| Crystal | Case | Method | Remark | Intensity-weighted average harmonic wavenumber [cm⁻¹] | Harmonic wavenumber after deuteration (H → D) [cm⁻¹] |
|---|---|---|---|---|---|
| OH-terminated α-cristobalite SiO2(101) with 4.9 single Si-OH groups per nm² | band of the scissor of CH2 bonded to C and N (mixed with the scissor of CH2 bonded to two C; 3 modes per cell) at the reacting site after the step O-H* + SiMe3(NC4H8) → O-SiMe2(NC4H8)* + CH4, simulation cell of 1.6 nm² | r2SCAN+rVV10 | such values missed their lab check in r2SCAN+rVV10; the product may have lower forms | 1491 | 1082 |